Simulation summary

According to DFT-r2SCAN, Na<sub>5</sub>As<sub>2</sub>H (space group No. 109) has a volume of 22.0 Å³/atom. At the PBEsol, of the electrons alone, at long wavelengths level, hafnium chloride (Hf<sub>3</sub>Cl<sub>10</sub>) (space group No. 2) shows a refractive index of 1.963 and a birefringence of 0.973.